DFT results

hybrid DFT (HSE06) predicts that a rhodium substitutional on magnesium in magnesium oxide (charge -1, spin 1, about Oh symmetry, nucleus: Rh with 6 O at 2.28 Å, part of the defect and with the most spin) (remark: transition-metal guests' couplings missed their lab check; the orbital term is left out, and may be large) has an isotropic ¹⁰³Rh hyperfine coupling a of 70.2 MHz and an anisotropic ¹⁰³Rh hyperfine constant b (A∥ = a + 2b) of 0.00 MHz. PBEsol on HSE06 geometries gives a rhodium substitutional on hafnium in monoclinic hafnium oxide (charge -2, spin 1/2, about C1 symmetry, nucleus: Rh with 5 O at 2.02 to 2.20 Å, part of the defect and with the most spin) (remark: transition-metal guests' couplings missed their lab check; the orbital term is left out, and may be large) an isotropic ¹⁰³Rh hyperfine coupling a of 17.2 MHz and an anisotropic ¹⁰³Rh hyperfine constant b (A∥ = a + 2b) of -23.0 MHz.